First-principles data

At the r²SCAN + spin-orbit coupling level, Ca₂In₂O₅ [Ima2, no. 46] shows a spin-splitting energy ΔE (VB) of 0.00 meV and a SOC-induced conduction-band spin splitting of 0.00 meV.

According to DFT (r2SCAN), Y5Zn2In [I4/mcm] has an indium 5p occupation number per atom of 2.8 and a centroid of the occupied In 5p PDOS (E_F = 0) of -1.44 eV.

At the r²SCAN+rVV10 level, MoTe₂ [P2₁/m, no. 11] shows a single-crystal elastic constant C44 of 21.9 GPa, a single-crystal elastic constant C55 of 1.9 GPa, a single-crystal elastic constant C66 of 47.9 GPa, a single-crystal elastic constant C15 of 1.9 GPa, a single-crystal elastic constant C25 of -2.0 GPa and a single-crystal elastic constant C35 of -1.1 GPa.

At the DFT (r2SCAN) level, LaMg₂Cu₂ [I4/mmm, no. 139] shows an average QTAIM atomic volume of La of 24.4 Å³, an average QTAIM atomic volume of Mg of 8.9 Å³ and an average QTAIM atomic volume of Cu of 31.6 Å³.